First-principles data

Formula & System & Functional & Result \\
\hline
first transition state in the aqueous cleavage of the Ge-Ge bond of GeH(GeH3)(OH)-GeH3 (a cluster model of germanium) by F⁻ & 3 further explicit waters, etchant at 1 mol/L, direct path with no adduct; at this point: Ge-F forms and Ge-Ge breaks & ωB97M-V/SMD//B3LYP-D4 & Wiberg bond order (WBO) of the germanium–germanium bond to the leaving group 0.20; charge of the central Ge in Knizia's intrinsic atomic orbital scheme 1.02 e; charge of the departing Ge atom in the intrinsic atomic orbital basis -0.38 e; forming-bond Ge–F Wiberg index 0.51 \\
second transition state in the aqueous cleavage of the Ge-Ge bond of GeH2(OH)-GeH3 (a cluster model of germanium) by F⁻ & 3 further explicit waters, etchant at 1 mol/L, associative path; at this point: Ge-Ge breaks & ωB97M-V/SMD//B3LYP-D4 & Wiberg bond order (WBO) of the germanium–germanium bond to the leaving group 0.03; charge of the central Ge in Knizia's intrinsic atomic orbital scheme 1.24 e; charge of the departing Ge atom in the intrinsic atomic orbital basis -0.41 e \\